{"compound": "diamond-cubic germanium", "space_group": "Fd-3m", "system": "Sb_{Ge}-V_{Ge} complex, at the measured lattice, charge -2, spin 1/2, about Cs symmetry, nucleus: Ge with 4 Ge at 2.45 to 2.46 Å, 4.28 Å from the atom with the most spin, mean of 2 alike", "method": "HSE", "remark": "probably depends on the cell's size; the isotropic part lacks core polarization", "⁷³Ge hyperfine principal value A1 (ordered by increasing magnitude) [MHz]": -2.29, "⁷³Ge principal hyperfine coupling constant of intermediate magnitude [MHz]": -2.38, "principal component of A(⁷³Ge) with the largest absolute value [MHz]": -5.80}
{"compound": "rutile GeO2", "space_group": "P42/mnm", "system": "Pd on Ge's site, charge -1, spin 1/2, about C2h symmetry, nucleus: Ge with 6 O at 1.86 to 1.92 Å, 3.43 Å from the atom with the most spin, mean of 2 alike", "method": "HSE", "remark": "rough, as it's sensitive to the k-mesh; the isotropic part lacks core polarization", "⁷³Ge hyperfine principal value A1 (ordered by increasing magnitude) [MHz]": -2.07, "⁷³Ge principal hyperfine coupling constant of intermediate magnitude [MHz]": -2.15, "principal component of A(⁷³Ge) with the largest absolute value [MHz]": -2.46}